{"compound": "a rearranged form of fluorinated monoclinic HfO2(-111), with F, after replacing 1.5 O per nm² by 2 F each", "system": "1.31 nm² cell", "method": "r2SCAN+rVV10", "remark": "a rebuilt layer, which a real surface needn't reach", "initial-state mean Bader charge of the surface hafnium atoms that go on to bond 1 added F [e]": 2.77, "avg. Bader partial charge, surface Hf carrying 1 added F, after modification [e]": 2.79, "mean interatomic distance prior to modification along the retained back-bonds to F and O neighbours, for surface Hf later bound to 1 newly introduced F [angstrom]": 2.162, "modified-surface average length of uncleaved back bonds to fluorine and oxygen, for surface hafnium bound to 1 of the introduced fluorine atoms [angstrom]": 2.163}